When ScNb2GaB4 (Pmmm) is calculated with a learned potential, which relaxed it where DFT didn't, the volume, as a learned potential alone relaxes it is 11.04 Å³ per atom, the formation energy, as a learned potential alone relaxes it is -0.700 eV per atom and the energy above rivals, as a learned potential alone relaxes it is 141 meV per atom.

We ran r2SCAN meta-GGA on K2LiAlH3F3 (R3m) and found that its density is 2.39 g/cm³, its energy above competing phases is 12 meV/atom and its cohesive energy is 3.57 eV/atom.